1. gas-phase metathesis (C5H5)Ru(CO)₂(C₂H₅) + SiH(CH3)3 → (C5H5)Ru(CO)₂H + Si(CH2CH3)(CH3)3: ωB97X-D3(BJ) entropy of activation at 298 K with respect to the free reactants (singlet channel, 1 bar standard state) -192.0 J/(mol K), zero-point vibrational energy contribution to the enthalpy of activation from separated reactants along the singlet path 3.0 kJ mol⁻¹
2. bimolecular gas-phase exchange Pt(CH3)2(CO)2 + AlH3 → PtH(CH3)(CO)2 + AlH2(CH3): ωB97X-D3(BJ) entropy of activation at 298 K with respect to the free reactants (singlet channel, 1 bar standard state) -162.5 J/(mol K), zero-point vibrational energy contribution to the enthalpy of activation from separated reactants along the singlet path 8.2 kJ mol⁻¹
3. gas-phase reaction Zr(N(CH3)2)4 + Si2H6 → ZrH(N(CH3)2)3 + CH3N(CH3)SiH2SiH3: ωB97X-D3(BJ) entropy of activation at 298 K with respect to the free reactants (singlet channel, 1 bar standard state) -205.3 J/(mol K), zero-point vibrational energy contribution to the enthalpy of activation from separated reactants along the singlet path 12.8 kJ mol⁻¹
4. gas-phase ligand exchange NiCl2 + HN(CH3)2 → Ni(N(CH3)2)Cl + HCl: ωB97X-D3(BJ) transition-state entropy relative to the separated reactants at 298 K and 1 bar for the triplet pathway -140.4 J/(mol K), zero-point energy contribution to the activation enthalpy relative to the separated reactants on the triplet pathway -10.8 kJ mol⁻¹
5. the gas-phase ligand exchange ZnCl2 + SiH2I2 → ZnClI + SiH2ClI: ωB97X-D3(BJ) entropy of activation at 298 K with respect to the free reactants (singlet channel, 1 bar standard state) -152.6 J/(mol K), zero-point vibrational energy contribution to the enthalpy of activation from separated reactants along the singlet path 2.5 kJ mol⁻¹
6. gas-phase oxidative-addition pathway from IrCl3 + CH3OH to IrH(CH3O)Cl3: ωB97X-D3(BJ) transition-state entropy relative to the separated reactants at 298 K and 1 bar for the triplet pathway -169.0 J/(mol K), zero-point energy contribution to the activation enthalpy relative to the separated reactants on the triplet pathway -7.3 kJ mol⁻¹
7. gas-phase protonolysis MoOF4 + CH3CH(CH3)OH → MoO(CH3CH(CH3)O)F3 + HF: ωB97X-D3(BJ) entropy of activation at 298 K with respect to the free reactants (singlet channel, 1 bar standard state) -175.4 J/(mol K), zero-point vibrational energy contribution to the enthalpy of activation from separated reactants along the singlet path -4.7 kJ mol⁻¹
8. gas-phase formation of SnI4 and CH4 from Sn(CH3)I3 and HI by protonolysis: ωB97X-D3(BJ) entropy of activation at 298 K with respect to the free reactants (singlet channel, 1 bar standard state) -152.2 J/(mol K), zero-point vibrational energy contribution to the enthalpy of activation from separated reactants along the singlet path -0.6 kJ mol⁻¹
9. H + Nb(CH3)3Cl2 → H2 + Nb(CH2)(CH3)2Cl2 (abstraction, gas phase): ωB97X-D3(BJ) molar activation entropy from infinitely separated reactants along the doublet reaction path at 1 bar and 298 K -87.6 J/(mol K), ZPE correction to the doublet barrier height measured from the isolated reactants -5.6 kJ mol⁻¹
10. bimolecular gas-phase exchange SiF4 + GeH4 → SiHF3 + GeH3F: ωB97X-D3(BJ) entropy of activation at 298 K with respect to the free reactants (singlet channel, 1 bar standard state) -121.4 J/(mol K), zero-point vibrational energy contribution to the enthalpy of activation from separated reactants along the singlet path 6.4 kJ mol⁻¹